DFT results

We ran RPBE on HfNbV2O8 (space group C2/m) (+1.2% biaxial strain in the (100) plane) (remark: doubtful) and found that its D(E) averaged from about 0.4 eV below to about 0.4 eV above E_F is 0.490 states/eV per atom and its DOS spin polarization near E_F is 99.42 %.
When TaSiC2 (space group P3m1) (+3% biaxial strain in the (0001) plane, other dimensions held) is calculated with r2SCAN, the D(E) averaged from about 0.4 eV below to about 0.4 eV above E_F is 0.269 states/eV per atom.
We ran r2SCAN+SOC on NbZrTa2Si8 (space group Amm2) and found that its D(E) averaged from about 0.4 eV below to about 0.4 eV above E_F is 0.383 states/eV per atom.
When Fe2Ge3Si (space group Fmm2) (+4.5% shear strain between [001] and [010]) is calculated with PBEsol, the D(E) averaged from about 0.4 eV below to about 0.4 eV above E_F is 0.466 states/eV per atom, the highest spin magnetic moment among all atomic sites is 1.183 μ_B, the strain-induced change in total energy is 11.09 meV atom⁻¹ and the shearing stress is 5.848 GPa.
We ran PBE on Si3Sb4 (space group Fd-3m) and found that its D(E) averaged from about 0.4 eV below to about 0.4 eV above E_F is 0.598 states/eV per atom.
When Fe9PtPd2 intermetallic (space group P4/mmm) is calculated with AM05, the D(E) averaged from about 0.4 eV below to about 0.4 eV above E_F is 1.134 states/eV per atom, the DOS spin polarization near E_F is -50.88 % and the highest spin magnetic moment among all atomic sites is 2.675 μ_B.
We ran LDA on CuZnO2 (space group R3m) and found that its D(E) averaged from about 0.4 eV below to about 0.4 eV above E_F is 0.664 states/eV per atom.
When NbW3Se8 (space group Imm2) (at 6 GPa) is calculated with PBE+D3(BJ) (remark: doubtful), the D(E) averaged from about 0.4 eV below to about 0.4 eV above E_F is 0.259 states/eV per atom.